Calculated properties

Crystal, Case, Method, Remark, Mean length of the stretching bonds [Å], Cartesian force constant between the bond's two atoms (along the bond) [eV/Å²]
"bare Ge(100), with buckled dimers (p(2×2))", "band of the C-H stretch of CH3 bonded to N (the higher in wavenumber of 2 such; 2 modes per cell) at the reacting site after the step SiMe3(NMe2) → SiMe3* + NMe2*, 1.3 nm² cell", r2SCAN+rVV10, the product may have lower forms, 1.098, 28.2